| Formula | System | Functional | Remark | Electron affinity [eV] |
|---|---|---|---|---|
| ordered ZrS0.5Se1.5 | isolated sheet | PBE | - | 5.54 |
| BiSbSeTe2 | isolated sheet, under an in-plane biaxial strain of +1% | HSE06 | doubtful | 4.42 |
| ordered Sn0.5Ge0.5S0.5Se0.5 | isolated sheet, uniaxially strained by -1% along a shortest lattice vector | HSE06@PBE | - | 3.57 |
| InS | isolated sheet | LDA | - | 4.63 |